Simulation summary

Calculations on HoMgGe (space group P-62m) with a calculation of the electrons' pair interaction (RPA screening on LDA's bands, with Morel-Anderson retardation) yield a renormalised Coulomb pseudopotential (phonon energy 25 meV) of 0.20.